Calculated properties

SnTiHf₂S₈ [P3m1, no. 156], neutral tin on the sulfur site (Sn_{S}) (site 8 of 8), 36-atom host supercell by rVV10 (remark: doubtful) => net spin moment of the cell 0.122 μB, largest spin moment on one atom 0.031 μB
Mn2CoO6, Tc substituting for Mn in a sheet, 1 in 8 by PBEsol => net spin moment of the cell 20 μB, largest spin moment on one atom 2.489 μB
GeSi₂ [P6₃/mmc, no. 194], phosphorus at the silicon position (P_{Si}) (next to 4 Si), 1 out of 24 by PBEsol (remark: doubtful) => net spin moment of the cell 0.293 μB, largest spin moment on one atom 0.017 μB
NbKRb₂O₄ [I4̄2m, no. 121], neutral potassium vacancy (V_{K}), 40-atom host supercell by optB88-vdW => net spin moment of the cell 0.997 μB, largest spin moment on one atom 0.103 μB
Cu3V2O8 [P21/c], Ru substituting for V, 1 in 4 by r²SCAN (remark: not the ground state; doubtful) => net spin moment of the cell 3 μB, largest spin moment on one atom 0.791 μB
ordered Mg₀.₄Hg₀.₂Zn₀.₄S [Cm, no. 8], neutral magnesium vacancy (V_{Mg}) (site 1 of 2), 30-atom host supercell by r²SCAN (remark: doubtful: the moment doesn't fit the electron count, so bands are partly filled on this k-mesh) => net spin moment of the cell 1.101 μB, largest spin moment on one atom 0.233 μB
Pd₁₄VMg [P4/mmm, no. 123], copper at the palladium position (Cu_{Pd}) (site 1 of 5), 1 out of 28 by r2SCAN+D3(BJ) (remark: doubtful) => net spin moment of the cell 2.157 μB
Cd₃AsCl₂Br [Pm, no. 6], tellurium at the chlorine position (Te_{Cl}) (2-fold site), 1 out of 8 by r2SCAN+D3(BJ)-ATM => net spin moment of the cell 0.999 μB, largest spin moment on one atom 0.540 μB